First-principles data

r²SCAN gives monoclinic CuNa2P2O7 (C2/c) an elastic constant C11 of 93.5 GPa, an elastic constant C12 of 31.8 GPa, an elastic constant C13 of 28.5 GPa, an elastic constant C22 of 71.8 GPa, an elastic constant C23 of 32.6 GPa and an elastic constant C33 of 102 GPa.

r²SCAN gives monoclinic AlPd2Mg2 (C2/c) a dNN(Pd–Al) of 2.44 Å and a dNN(Mg–Pd) of 2.78 Å.

r2SCAN+rVV10 gives rhombohedral BiTl2KI6 (R3) a Vzz at the K nucleus of 0.72 ×10²¹ V/m², a quadrupole asymmetry parameter for potassium of 0.00, an absolute value of eQV_zz/h at the potassium nucleus of 1.05 MHz, a highest-frequency K NQR line of 0.525 MHz, a Vzz at the Bi nucleus of -0.68 ×10²¹ V/m² and a quadrupole asymmetry parameter for bismuth of 0.00.

r2SCAN+rVV10 gives hexagonal Ga2CaSb2 (P6_3/mmc) a bulk modulus of 51 GPa.

HSE06 gives tetragonal MnTl2Br5 (P4/mmm) a theoretical bandgap Eg for a single spin orientation of 3.72 eV.

r2SCAN+rVV10 predicts that monoclinic Rb2GeSe3 (C2/m) has a selenium 4p band centre (filled states only, valence band top at zero) of -1.39 eV.

r2SCAN+rVV10 predicts that monoclinic Bi5Pt (Cm) has a perceptual lightness L* of 86, a CIELAB a* of 0.00, a CIELAB yellow-blue coordinate b* of 2 and a colour coordinate C* (CIELAB) of 2.

r2SCAN+U shifted to the HSE06 gap gives triclinic CaCr2P4O14 (P1) a 589 nm refractive index for polarization 49° off the c-axis of 1.72, a 589 nm refractive index for polarization 50° off the c-axis of 1.74 and a refractive index n at 26° from [010] (λ = 589 nm) of 1.75.

r2SCAN+rVV10 predicts that orthorhombic Y5As4Te (Immm) has a centroid of the occupied Te 5s PDOS (EF = 0) of -12.67 eV, a n(Te 5p) per atom summed over filled states of 4.5 and a centroid of the occupied Te 5p PDOS (EF = 0) of -4.30 eV.

r2SCAN+U+rVV10 predicts that monoclinic Mn5CoO12 (C2/m) has a bulk modulus of 79 GPa.

r²SCAN gives h-BN-type ZnO (P63/mmc) a ΔEf of -1.58 eV per atom. In the lab, ZnO (zincite, P63mc) shows a formation enthalpy of -348.28 kJ/mol (298 K).

r²SCAN gives monoclinic In3Ag2La (C2/m) a ⟨V_Bader⟩(La) of 24.3 Å³, a ⟨V_Bader⟩(Ag) of 23.6 Å³ and a ⟨V_Bader⟩(In) of 24.8 Å³.

r2SCAN+U gives Na4NpO2(CO3)3 (Cc) a n(Np 6d) per atom summed over filled states of 1.7, a neptunium 6d band centre (filled states only, valence band top at zero) of -3.79 eV, a n(Np 5f) per atom summed over filled states of 3.6, a neptunium 5f band centre (filled states only, valence band top at zero) of -1.53 eV, a n(C 2p) per atom summed over filled states of 1.4 and a carbon 2p band centre (filled states only, valence band top at zero) of -5.50 eV.

r²SCAN predicts that PdPt6Cu (Fm-3m) has a ⟨V_Bader⟩(Pd) of 13.2 Å³, a ⟨V_Bader⟩(Pt) of 15.8 Å³ and a ⟨V_Bader⟩(Cu) of 10.1 Å³.

r²SCAN gives monoclinic InCu2Pt8 (C2/m) a 5d-projected local density of states at the Fermi level per eV per platinum atom of 0.80, a 3d-projected local density of states at the Fermi level per eV per copper atom of 0.24, a 5s-projected local density of states at the Fermi level per eV per indium atom of 0.044 and a 5p-projected local density of states at the Fermi level per eV per indium atom of 0.16.

r²SCAN gives Sr2(CN2)Br2 (C2/m) a ⟨V_Bader⟩(Sr) of 18.9 Å³, a ⟨V_Bader⟩(C) of 6.7 Å³, a ⟨V_Bader⟩(N) of 19.1 Å³ and a ⟨V_Bader⟩(Br) of 38.7 Å³.

r²SCAN gives monoclinic Pt3Rh2Sc4 (C2/m) a 3d-projected local density of states at the Fermi level per eV per scandium atom of 0.39, a 4d-projected local density of states at the Fermi level per eV per rhodium atom of 0.28 and a 5d-projected local density of states at the Fermi level per eV per platinum atom of 0.16.

r²SCAN predicts that Fe2Ni (Cmcm) has a 400–700 nm absorption cross section per volume of a sphere in water in the small-particle limit of 15 μm²/μm³ and a 700–1350 nm absorption cross section per volume of a sphere in water in the small-particle limit of 5.0 μm²/μm³.

r²SCAN predicts that tin-119 Mössbauer spectra of trigonal SnAg2Ca3 (P-3m1) has a Sn isomer shift relative to CaSnO3 or SnO2 of 1.96 mm/s and a ΔEQ(Sn) of 0.02 mm/s.

r2SCAN+rVV10 predicts that triclinic C10H16O10Zn (P-1) has a dNN(H–O) of 0.98 Å, a dNN(H–C) of 1.08 Å, a dNN(C–O) of 1.26 Å and a dNN(Zn–O) of 2.05 Å.

r2SCAN+rVV10 gives orthorhombic Bi2Tl4S5 (Pnma) a hull distance of 0.0 meV/atom, a cohesive energy per atom of 3.21 eV per atom, a density ρ of 7.75 g/cc and an energy of formation including the spin-orbit interaction of -0.386 eV per atom.

r2SCAN+U predicts that KCe(CO3)2 (C2/c) has a n(C 2p) per atom summed over filled states of 1.4, a carbon 2p band centre (filled states only, valence band top at zero) of -7.92 eV, a n(O 2p) per atom summed over filled states of 4.7 and an oxygen 2p band centre (filled states only, valence band top at zero) of -5.07 eV.

r²SCAN gives Sc4HfN4 (R-3m) a n(Sc 3d) per atom summed over filled states of 1.6, a centroid of the occupied Sc 3d PDOS (EF = 0) of -3.17 eV, a n(Hf 5d) per atom summed over filled states of 2.2, a centroid of the occupied Hf 5d PDOS (EF = 0) of -4.84 eV, a n(N 2p) per atom summed over filled states of 4.2 and a centroid of the occupied N 2p PDOS (EF = 0) of -4.64 eV.

r²SCAN predicts that VCrAlC (P63mc) has a dNN(Cr–C) of 1.98 Å, a dNN(V–C) of 2.01 Å and a dNN(Cr–Al) of 2.71 Å.